DFT results

Crystal, Symmetry, Case, Theory, Remark, Result
β′-RuTa, -, (100) plane strained biaxially by +1%, r²SCAN, -, N(E) within ~0.2 eV of E_F 0.940 states/eV per atom; Fermi-surface average of v_F 5.064 10⁵ m/s; strain energy E_s 3.980 meV per atom; avg. in-plane stress (+ = tension) 4.105 GPa
In4BN4As, R3m, at 1 GPa, MVS, -, N(E) within ~0.2 eV of E_F 0.145 states/eV per atom
hexagonal PtCo4Fe, P6/mmm, -, HISS, "doubtful: the cells may be in different spin or electronic states, so their differences needn't come from the stated change", N(E) within ~0.2 eV of E_F 0.333 states/eV per atom; spin polarisation near the Fermi level -40.15 %
orthorhombic Pt3TcO6, Cmmm, (010) plane strained biaxially by +3%, vdW-DF3-opt1, -, N(E) within ~0.2 eV of E_F 0.433 states/eV per atom; strain energy E_s 20.98 meV per atom; avg. in-plane stress (+ = tension) 10.36 GPa
monoclinic ZrHf2Se4Te2, Cm, -, LDA, -, N(E) within ~0.2 eV of E_F 0.150 states/eV per atom
tetragonal Li2Au2La, I4/mmm, -, GGA-PBEsol, -, N(E) within ~0.2 eV of E_F 0.478 states/eV per atom; Hill shear modulus 19.84 GPa; VRH Young's modulus 53.03 GPa; C11 74.73 GPa; C12 55.14 GPa; C13 38.29 GPa
cubic AlAgPtRh, F-43m, -, TM, -, N(E) within ~0.2 eV of E_F 0.616 states/eV per atom; Fermi-surface average of v_F 4.263 10⁵ m/s
rhombohedral MoAg2Br6, R-3, -, vdW-DF-C09, -, N(E) within ~0.2 eV of E_F 0.528 states/eV per atom; spin polarisation near the Fermi level 99.58 %; maximum site-projected spin moment 1.813 μB
orthorhombic Al6Ru2W, Fmmm, -, rVV10, -, N(E) within ~0.2 eV of E_F 0.742 states/eV per atom
monoclinic Ni4La2Sb2CN, C2/m, +0.75% [010] uniaxial strain, GGA-PBEsol, -, N(E) within ~0.2 eV of E_F 0.749 states/eV per atom; strain energy E_s 0.318 meV per atom; uniaxial stress (tension positive) 0.806 GPa
B2 RuTi, Pm-3m, -, GGA-PBEsol, -, N(E) within ~0.2 eV of E_F 0.262 states/eV per atom; Fermi-surface average of v_F 6.890 10⁵ m/s; Hill shear modulus 116.9 GPa; VRH Young's modulus 300.9 GPa; C11 452.4 GPa; C12 126.3 GPa
Sn4CSi3, Amm2, -, v2-sregTM, -, N(E) within ~0.2 eV of E_F 0.096 states/eV per atom
Sc2Sb2Se3Te3, Imm2, -, GGA-PBEsol, doubtful, N(E) within ~0.2 eV of E_F 0.477 states/eV per atom
hexagonal MoP, P-6m2, (11-20) plane strained biaxially by -2%, r²SCAN, -, N(E) within ~0.2 eV of E_F 0.386 states/eV per atom; Fermi-surface average of v_F 6.229 10⁵ m/s; strain energy E_s 17.93 meV per atom; avg. in-plane stress (+ = tension) -10.03 GPa
Sr2Cu3O5, Cmmm, +2% biaxial strain in the (010) plane, HSE06, -, N(E) within ~0.2 eV of E_F 0.256 states/eV per atom; strain energy E_s 4.502 meV per atom; avg. in-plane stress (+ = tension) 2.787 GPa
orthorhombic CoRhIrV, Pmmm, under an applied pressure of 4 GPa, GGA-PBEsol, -, N(E) within ~0.2 eV of E_F 0.602 states/eV per atom; Fermi-surface average of v_F 4.190 10⁵ m/s
monoclinic GaZn2AlNi3, C2/m, (010) plane strained biaxially by -2.4%, vdW-DF-cx, -, N(E) within ~0.2 eV of E_F 0.472 states/eV per atom
orthorhombic Al5Pd3, Pmmm, using the Ag3Al5 cell parameters, MS-PBEl, -, N(E) within ~0.2 eV of E_F 0.352 states/eV per atom
monoclinic HgCu2SiSeTe3, Cm, "ε_biax = +3% in the (100) plane, all other strains zero", GGA-PBEsol, -, N(E) within ~0.2 eV of E_F 0.039 states/eV per atom; strain energy E_s 18.72 meV per atom; avg. in-plane stress (+ = tension) 3.656 GPa
trigonal Ni2LaMgAs2, P-3m1, -, AM05, -, N(E) within ~0.2 eV of E_F 0.517 states/eV per atom
Sb4AlP5, I-4m2, -, LDA, -, N(E) within ~0.2 eV of E_F 0.355 states/eV per atom
TiNbCo5Pt, Pmm2, -, HSE06, -, N(E) within ~0.2 eV of E_F 0.359 states/eV per atom
cubic Rh7Nb, Fm-3m, -, AM05, -, N(E) within ~0.2 eV of E_F 1.024 states/eV per atom
tetragonal Sc5GeS4, I4/m, -, r2SCAN-L, -, N(E) within ~0.2 eV of E_F 0.457 states/eV per atom
In2Bi3Sb, P-6m2, -4.5% uniaxial strain along [0001], SCAN, "doubtful: the k-mesh, or the interpolation on it, may be too coarse", N(E) within ~0.2 eV of E_F 0.458 states/eV per atom
monoclinic AgBr4, C2/m, -, LAK, doubtful, N(E) within ~0.2 eV of E_F 0.470 states/eV per atom
hexagonal Zr2Si, P-62m, -, LDA (VWN), -, N(E) within ~0.2 eV of E_F 0.806 states/eV per atom
cubic NbO, Pm-3m, +2.25% shear deformation between [001] and [110], SCAN, -, N(E) within ~0.2 eV of E_F 0.327 states/eV per atom; strain energy E_s 2.279 meV per atom; shear stress component 2.642 GPa
rhombohedral Al5RhCo, R3m, -, GGA-PBEsol, -, N(E) within ~0.2 eV of E_F 0.489 states/eV per atom; spin polarisation near the Fermi level -10.44 %; maximum site-projected spin moment 0.528 μB
tetragonal Al5Ir4Mn, P4/mmm, using the MnCo4Al5 cell parameters, LDA, -, N(E) within ~0.2 eV of E_F 0.271 states/eV per atom; spin polarisation near the Fermi level -49.27 %; maximum site-projected spin moment 1.012 μB
hexagonal SnCu3, P6_3/mmc, -, GGA-PBEsol, -, N(E) within ~0.2 eV of E_F 0.258 states/eV per atom
tetragonal Ru4WTi5, P4/mmm, -, LDA, -, N(E) within ~0.2 eV of E_F 0.480 states/eV per atom